First-principles data

C1 Si2 (100) in Imm2 (thickness t = 9.7 Å) was studied in DFT-PBE, where its surface energy γ equals 1.5 J m-2.
ordered Zr0.5Ti0.5O2 (100) in Pmma (thickness t = 5.8 Å) was studied in RPBE, where its electron affinity χ equals 4.0 eV.
Al1 Ga1 N1 P1 in P3m1 was studied in r2SCAN+D3(BJ)-ATM (remark: doubtful: the cell and its end members may not have kept one structure), where its enthalpy of mixing ΔH_mix from the P3m1 end members Al2NP and Ga2NP equals 62.17 meV per atom.
Within r2SCAN+D3(BJ), a two-dimensional (2D) nanosheet of ordered Hf0.75Zr0.25Se2 in C2/m (N = 2 layers) is found to have a mean distance to the closest neighbouring atom of 2.666 angstrom, a height difference Δz between the highest and lowest atoms of 9.332 angstrom and a mean layer spacing of 6.215 angstrom.
A neutral silicon antisite on the germanium site (Si_Ge) in ordered PtGe0.5Si0.5 in Pmma (32-atom simulation cell) was studied in DFT-PBEsol, where its average outward breathing displacement of the defect's nearest neighbours equals -0.055 angstrom and its max. displacement of host atoms equals 0.063 angstrom.
Within PBE+D3(BJ), a two-dimensional (2D) nanosheet of Ga3 Se2 Te1 in Cm (layer number N = 1) is found to have an E_f of -0.4 eV per atom.
A two-dimensional (2D) nanosheet of I1 Li1 O4 in I4_1/a (N = 2 layers) was studied in r2SCAN+D4, where its hole effective mass (harmonic mean over directions) equals 2.237 m_e.
ordered PbS0.5Se0.5 (11-20) in R3m (thickness t = 8.4 Å) was studied in HSE06@PBE, where its ionization potential equals 4.9 eV.
Fe2 Si2 Y1 (100) in I4/mmm (thickness t = 7.8 Å) was studied in DFT-PBEsol (remark: doubtful), where its density of electronic states g(E) within roughly 0.2 eV on either side of the Fermi level equals 1.226 states/eV per atom.
ordered Cd0.5Zn0.5Br2 in P-1 was studied in PET-OMAD-S+D3(BJ) (machine-learned potential), where its cell volume per atom equals 25 Å³/atom.
A neutral oxygen vacancy (V_O) (site 8 of 8) in ordered Mg0.5Cd0.25Zn0.25O in P1 (32-atom supercell, elemental reference states) was studied in DFT (LDA) (remark: doubtful: it includes the strain energy of another functional's geometry), where its ΔEf equals 5.4 eV.
baddeleyite-type TaNO (001) (thickness t = 7.6 Å) was studied in DFT-PBE, where its ionization potential equals 6.9 eV.